Calculated properties

monoclinic AlRbP [#12], +0.8% uniaxial strain along [010] by r2SCAN meta-GGA => cell volume per atom 26 Å³ per atom